Calculated properties

With r2SCAN on r2SCAN+rVV10 geometries, we obtain for an O atom (in CH2O2; bonded to C, and to Si of the surface) of reacted HCOOH (turned into C2H5O2 (with CH3 from the slab, on Si)) on am-SiO₂ with a surface concentration of 4.1 Si-CH₃ moieties per nm² (surface coverage 0.69 nm⁻²) (remark: one small patch, and a learned potential made the glass; other products may be lower) a Bader atomic charge q(O) in the electronic ground state of -1.40 e, a final-state Bader charge of O, including the core-hole charge of -0.78 e and an adsorbate's uptake of Bader electrons in response to core ionisation (overstates the charge transfer) of 0.37. Calculations on a C dangling bond (backed by three Si, a C adatom over a second-layer C) with added H near the interface of SiO2 on the polar faces of 4H-SiC (model 2) (0.4 Å into the amorphous SiO₂ from interface 1, the Si face (0001) of 4H-SiC against SiO₂) with HISS (remark: one site in one model; a lower structure may be missing; the defect moves or rebonds away from this site; the same calculation in HSE06 missed its lab check) yield a thermodynamic charge-state transition energy (+2/0) measured from the valence band top of 4H-SiC of 1.07 eV. With RPBE//r2SCAN+rVV10, we obtain for the etch step *HfBr2 + HBr(g) → *HfBr2-Br + H (on 1 O) (HBr splitting its H-Br bond; once the site has reacted with 2 HBr) on uncovered monoclinic HfO₂ (001) (simulation cell with a 1.06 nm² cross-section parallel to the surface) (remark: not checked against measurements; the surface is metastable, as it has a lower form) an E_a from the adsorbed state of 0.18 eV, an energy of the transition state relative to the isolated reactants of 0.29 eV and an overall barrier height, max(E_j − E_i) for state j after state i of 0.29 eV. Calculations on CH₂OH(ads) → HCHO(ads) + H(ads) on NiAl(110) with mixed Al/Ni termination with optB88-vdW//rev-vdW-DF2 (remark: the same calculation in rev-vdW-DF2 missed its lab check) yield an activation energy (E_a) relative to the adsorbed reactant state of 0.55 eV.